DFT results

HISS+SOC predicts that the (100) facet of NiRuSrSi2 (space group I-4m2, #119) (slab thickness = 4.0 Å) (remark: doubtful: it includes the strain energy of another functional's geometry) has a surface energy γ of 1.60 J/m².

r2SCAN+rVV10 gives RuCs2O2Cl4 (space group I4/mmm, #139) a direction-averaged hole mass mh (harmonic mean) of 3.120 m0.

optPBE-vdW predicts that Mg substituting for Hf in Hf2S (space group P63/mmc) (1 in 16) has an electronic DOS in a window of about ±0.4 eV centered on the Fermi energy of 0.361 states/eV per atom.

r²SCAN predicts that the (100) facet of PtCaGeSi2 (space group I4mm, #107) (slab thickness = 12.8 Å) has a surface energy γ of 0.91 J/m².

r²SCAN predicts that ScCoTiSi2 (space group C2/m) has a lattice parameter a of 9.520 Å, a cell length b of 3.885 Å and a cell parameter along the c axis of 9.179 Å.

DFT-LDA predicts that InCoRhSc (space group F-43m, #216) has an electronic DOS in a window of about ±0.2 eV centered on the Fermi energy of 0.357 states/eV per atom and a Fermi velocity averaged over the Fermi surface of 3.397 10⁵ m/s.

GGA-PBEsol predicts that a neutral W-site vacancy (VW) in MoWTa2 (space group F-43m, #216) (32-atom supercell) has an electronic DOS in a window of about ±0.4 eV centered on the Fermi energy of 0.798 states/eV per atom.

OFR2 predicts that Pd6La2P (space group R-3m, #166) (remark: doubtful: it includes the strain energy of another functional's geometry) has a formation energy of -0.85 eV/atom.

GGA-PBEsol predicts that Ta-site Ge (GeTa) in TaBiBa2O6 (space group C2/m, #12) (site fraction 1/4) (remark: doubtful: the moment doesn't fit the electron count, so bands are partly filled on this k-mesh) has a total magnetization of the cell of 0.624 μ_B and a maximum site-projected spin moment of 0.032 μ_B.

HSE predicts that O-site N (NO) (site 1 of 3) in ZnMg5O6 (space group P-4m2, #115) (site fraction 1/12) has a lattice parameter a of 5.579 Å, a cell parameter along the c axis of 5.625 Å, an average distance from the impurity site to the 4 nearest atoms of 2.016 Å and a relative change in volume per atom of 0.772 %.

GGA-PBEsol predicts that the (11-20) facet of PtRuBaO6 (space group P312, #149) (slab thickness = 10.5 Å) has a maximum site-projected spin moment of 1.167 μ_B.

r²SCAN predicts that a neutral Ga-on-Zr antisite defect (GaZr) in GaCuZr4 (space group I422, #97) (24-atom supercell) has an electronic DOS in a window of about ±0.4 eV centered on the Fermi energy of 0.903 states/eV per atom.

r²SCAN predicts that a neutral Al-site vacancy (VAl) in Al2NaKSi2 (space group P4mm, #99) (48-atom supercell) has a mean outward relaxation of the nearest neighbours around the defect of 0.090 Å and a largest displacement of a host atom of 0.234 Å.

HSE predicts that the (10-10) facet of Ga3FeMg2 (space group P6_3/mmc, #194) (slab thickness = 9.0 Å) has a magnetic moment per atom of 0.42 μ_B/atom.

DFT-LDA gives a two-dimensional structure of Bi2Sb2Se3Te3 (space group P2/m, #10) (2 monolayers) a cleaving energy of 0.29 J/m².

PET-OMAD-S+D3(BJ) (machine-learned potential) predicts that Al2GaInSe6 (space group Cm, #8) has an average volume per atom of 22.9 Å³ per atom.

r²SCAN predicts that Ti-site Sc (ScTi) in D019 InTi3 (site fraction 1/18) has an electronic DOS in a window of about ±0.4 eV centered on the Fermi energy of 1.173 states/eV per atom.

GGA-PBEsol gives InAl3O6 (space group C2/m, #12) an average volume per atom of 9.9 Å³ per atom.

r²SCAN gives a neutral La-site vacancy (VLa) in ScLa3Sr3Se8 (space group R-3m, #166) (pure-element reservoirs, 30-atom supercell) a defect formation energy of 2.76 eV.

r2SCAN+D3(BJ) gives neutral Cu at an interstitial site (Cu_i) in ZrHf2S3Se3 (space group P31m, #157) (27-atom supercell) (remark: doubtful) a total magnetization of the cell of 0.463 μ_B and a maximum site-projected spin moment of 0.042 μ_B.

LAK gives the (110) surface of Al2PSb (space group Pmc21) (10.6 Å film) a conduction band minimum below the vacuum level of 3.63 eV.

r²SCAN gives CoPTe (space group Pca2_1, #29) a formation energy of -0.25 eV/atom.

r²SCAN predicts that RbKAuSb (space group P21/m) has a lattice parameter a of 6.367 Å, a cell length b of 6.733 Å and a cell parameter along the c axis of 7.035 Å.

GGA-PBEsol gives a (100) film of Ta2WTiC4 (about 9 Å thick, with V for the outermost Ti) a calculated band gap of 0.00 eV.

r²SCAN predicts that neutral O at an interstitial site (O_i) in Rh2Mo (space group Cmcm, #63) (Rh-rich case, periodic cell with 36 atoms) has a defect formation energy of 0.33 eV.

PET-OMat-S (machine-learned potential) predicts that a neutral P vacancy in NaInP (space group C2/m) (36-atom cell, from the pure elements) has a defect formation energy of 1.29 eV.

r²SCAN gives PtAuPdCu3 (space group I4/mmm) a density ρ of 13.89 g cm⁻³, a mean NN distance of 2.621 Å, a lattice parameter a of 4.037 Å, a cell parameter along the c axis of 20.22 Å, a mean interatomic distance between platinum and its 12 nearest neighbouring atoms of 2.715 Å and a mean interatomic distance between gold and its 12 nearest neighbouring atoms of 2.715 Å.

MS1 gives the (110) facet of La2Mg3Sr (space group P4/mmm, #123) (slab thickness = 11.3 Å) an electronic DOS in a window of about ±0.2 eV centered on the Fermi energy of 1.041 states/eV per atom.

HSE gives Fe5Pt (space group R-3m) (remark: not the ground state) an electronic DOS in a window of about ±0.2 eV centered on the Fermi energy of 0.500 states/eV per atom, a spin polarisation near the Fermi level of -60.29 % and a maximum site-projected spin moment of 3.453 μ_B.

GGA-PBEsol predicts that the (110) facet of GaNi4Pt4 (space group I4/mmm, #139) (slab thickness = 11.1 Å) has a magnetic moment per atom of 0.29 μ_B/atom.

HSE12s gives Si-site Pt (PtSi) (6-fold site) in BaSi4O9 (space group P-6c2, #188) (site fraction 1/8) a calculated width of the largest electronic gap close to EF of 5.598 eV and a calculated energy separation between the highest filled and lowest empty states of 5.598 eV.

r²SCAN predicts that the (110) facet of Ni3Co2Fe3 (space group P4mm, #99) (slab thickness = 8.6 Å) has an electronic DOS in a window of about ±0.2 eV centered on the Fermi energy of 0.732 states/eV per atom, a spin polarisation near the Fermi level of -59.11 % and a maximum site-projected spin moment of 3.291 μ_B.